Computed values

- hexagonal MoO3(10-10) surface (P6_3/m), on: anion: r2SCAN meta-GGA H adsorption energy at an anion site -0.48 eV
- orthorhombic ScSbS3 (Pnma): r2SCAN meta-GGA E_f -1.25 eV/atom
- NaPaF6 (P42/m): r2SCAN+rVV10 V/N 13.6 Å³/atom
- BaGaThTaN3 (Cmcm): r2SCAN meta-GGA V/N 17.8 Å³/atom
- trigonal Mg9W12(OH)2S24Br16(0001) surface (P3), alternate slab termination: r2SCAN meta-GGA (remark: may be polar) surface energy γ 0.04 J m⁻²
- tetragonal Sr2CoVAsO3 (P4/nmm): r2SCAN meta-GGA (remark: the magnetic order is undecided) net spin moment 0.00 μB/atom
- orthorhombic YZrCo2 (Amm2): DFT (PBEsol) V/N 17.4 Å³/atom
- trigonal Ni2In2Ga (P-3m1): DFT (PBEsol) calculated band-gap energy 0.00 eV
- orthorhombic KBa5SiAsO2 (Pmc2_1): HSE06 hybrid DFT calculated band-gap energy 0.58 eV
- orthorhombic TiTaFeCoAs2(010) surface (Pmn2_1), spin polarisation off: DFT (PBEsol) surface energy γ 2.24 J m⁻²
- cubic Hf4Pt4InSn3 (P-43m), neutral hafnium vacancy: r2SCAN meta-GGA ΔM_tot per vacancy 0.00 μB
- FeCoSb (F-43m): r2SCAN meta-GGA largest local moment 3.12 μB, magnetization 0.97 T, absolute spin polarisation at the Fermi level 100 %, ferromagnetic stabilization energy relative to the lowest competing magnetic order 127 meV per magnetic atom
- cubic Zr5Cu16Zn3(100) surface (P-43m): r2SCAN meta-GGA electron work function 4.46 eV
- tetragonal LiMgAl2 (I4/mmm): r2SCAN meta-GGA net spin moment 0.00 μB/atom
- orthorhombic Zr4ON3 (Cmmm): r2SCAN meta-GGA K0 240 GPa
- orthorhombic Pd43Se6 (Cmm2): r2SCAN+rVV10 V/N 16.3 Å³/atom